| Compound | Case | Method | F-F distance [Å] |
|---|---|---|---|
| gaseous F2 | name: fluorine | ωB97X-D3(BJ) | 1.380 |